crystal, system, theory, working capacity [mmol/g]
"ATS-SiO2 (300 K, 8 bar)", "feed: 10% CF4 in N2, blowdown to 0.02 bar", VASP (rev-vdW-DF2), 0.669